| compound | space group | system | theory | remark | result |
|---|---|---|---|---|---|
| 4H-SiC(0001), with one OH on each top Si atom | - | ordered monolayer of the silanetriol C7H10O3Si (O-H* + R-Si(OH)3 → O-Si(OH)2R* + H2O, R = benzyl), 4.07 molecules/nm², 2 per cell | optB88-vdW on rev-vdW-DF2 geometries | this kind of calculation missed its lab check; on the hexagonally stacked one of this polytype's two terraces; such changes were mostly too negative; the silanes aren't cross-linked; the uncoated slab has two close forms, which differ in work function | change in work function on coating (the step in the vacuum level, with no band bending) 1.06 eV |
| alpha-Al2O3 | #167 | Hf at the Al position paired with the Al vacancy (Hf_Al–V_Al), charge -3, spin 1/2, about C1 symmetry, nucleus: Al with 6 O at 1.81 to 2.03 Å, 3.57 Å from the atom with the most spin | PBEsol on HSE06 geometries | the sign means little, as η is near 1 | quadrupole coupling eQVzz/h of ²⁷Al -4.49 MHz |